At the r²SCAN ΔSCF level, an In atom (with a share of the trapped electrons; neighbours O at 2.12, 2.18, 2.25 and 2.41 Å; nearest metal In at 2.84 Å; 1.97 Å from the defect) at an O vacancy holding one H (charge -1; as H on metal; the missing O was bonded to 4 In; nearest metals In at 1.9 Å, In at 2.0 Å, In at 2.5 Å, In at 2.7 Å and Ga at 3.6 Å) in amorphous InGaZnO4 of low density (5.53 g/cm³) (remark: not checked against measurements; a learned potential made the glass; metals trap two of the electrons, and in HSE06 such forms are almost never as stable as charge +1; includes a lasting rearrangement of the glass; without the cell's charged background, about 0.2 eV higher per unit of positive charge) shows a ΔE$_B$(In 3d) with respect to the pristine-film In average of -0.31 eV.